Computed values

When orthorhombic YFeH4 [Cmcm] is calculated with r2SCAN+rVV10, the bulk elastic modulus is 117 GPa.

We ran r2SCAN+rVV10 on the (100) face of monoclinic ZnTiNb2O8 [P2] (against: Si) (remark: a learned potential puts a cut that couldn't be used 0.22 J/m² lower) and found that its semilocal ionization energy is 7.83 eV, its electron affinity χ from a semilocal functional is 4.86 eV, its semilocal conduction band offset relative to Si is -0.28 eV, its hole barrier height from Si (semilocal DFT) is 2.53 eV and its minimum band offset relative to Si (semilocal DFT) is -0.28 eV.